First-principles data

We ran PBE+D3(BJ) on PtS4Se2Sn2 (space group C2/m, #12) and found that its formation energy per atom is -0.5 eV atom⁻¹.

We ran PBE on a neutral missing Sc atom (V_{Sc}) in Al3N4Sc (space group Pmm2, #25) (32-atom supercell, elemental reference states) and found that its formation energy is 8.5 eV.